A Pt-for-Al substitution (Pt_{Al}) in wurtzite AlN (charge 0, spin 3/2, about C3v symmetry, nucleus: Al with 4 N at 1.89 to 1.91 Å, 5.02 Å from the atom with the most spin) was studied in r2SCAN on HSE06 geometries, where its e²qQ/h of ²⁷Al equals 2.30 MHz and its atomic spin population (Voronoi partitioning) equals 0.004 electrons. The H-Mg pair (H_{i}–Mg_{Al}) in θ-Al2O3 (C2/m) (charge +1, spin 1/2, on the Al site with 6 O at a mean 1.93 Å, about C1 symmetry, nucleus: Al with 4 O at 1.73 to 1.83 Å, 1.83 Å from the atom with the most spin) was studied in DD-PBE0 on HSE06 geometries (remark: HSE06, which gave the structure, may spread the hole too far), where its e²qQ/h of ²⁷Al equals 10.5 MHz and its atomic spin population (Voronoi partitioning) equals -0.003 electrons.